DFT results

| Compound | Symmetry | System | Method | Remark | Effective carrier density derived from the magnitude of the averaged Hall coefficient at 295 K [×10²² cm⁻³] | Ratio of Hall mobility to mean free path (in nm) at 295 K [cm2/V·s] |
|---|---|---|---|---|---|---|
| Ta2NiSe7 | C2/m | r2SCAN structure, axes b < a < c | r2SCAN + Boltzmann transport with a constant mean free path | this method missed its lab check; without dispersion, so weakly bound layers or chains may lie too far apart; so anisotropic that a polycrystal's value can lie far from the mean | 0.154 | 2.94 |